First-principles data

* Mg2 O1 S3 Sn1 in Cm, shear strain of +5.4% between the [001] and [010] directions: PBEsol strain energy 3.178 meV/atom, shear stress τ 0.888 GPa
* Cd2 Hg4 S1 Te5 in P3m1, uniaxially strained by +0.5% along [1-100]: PBEsol strain energy 0.063 meV/atom, uniaxial stress (tension positive) 0.149 GPa
* LaBrClI in Pm, +2.25% shear strain between [100] and [010]: r²SCAN+SOC strain energy 1.078 meV/atom, shear stress τ 0.474 GPa
* Al5C3N in P63mc, +0.5% uniaxial strain along [11-20]: vdW-DF3-opt2 strain energy 0.238 meV/atom, uniaxial stress (tension positive) 1.402 GPa
* Al1 Be1 Ga1 Se4 in I-4, (001) plane strained biaxially by +0.8%: PET-OMAD-S (machine-learned potential) strain energy 0.594 meV/atom, direction-averaged in-plane stress σip (positive for tension) 0.536 GPa
* Ru2 Si1 Zr1 in Fm-3m, uniaxially strained by -3% along [001]: r2SCAN strain energy 16.13 meV/atom, uniaxial stress (tension positive) -11.81 GPa
* O6 P2 Pd1 in Pmna, uniaxially strained by -1.5% along [100]: r2SCAN strain energy 1.111 meV/atom, uniaxial stress (tension positive) -1.712 GPa
* ceria (CeO2), (001) plane strained biaxially by -0.8%: optB88-vdW strain energy 1.810 meV/atom, direction-averaged in-plane stress σip (positive for tension) -2.636 GPa
* AlBNP in Pmm2, -3% biaxial strain in the (010) plane: LDA (remark: doubtful) strain energy 11.30 meV/atom
* Rh7 Ti1 in Fm-3m, (001) plane strained biaxially by +3%: GFN1-xTB (tight binding) strain energy 21.99 meV/atom, direction-averaged in-plane stress σip (positive for tension) 7.437 GPa
* Al1 In4 P4 Sb1 in Imm2, uniaxially strained by +0.75% along [010]: r2SCAN strain energy 0.416 meV/atom, uniaxial stress (tension positive) 0.676 GPa
* Br4 Cs1 Ge1 Rb1 in I4mm, (110) plane strained biaxially by +1%: MACE-MPA-0+D3(BJ) (machine-learned potential) strain energy 0.648 meV/atom, direction-averaged in-plane stress σip (positive for tension) 0.265 GPa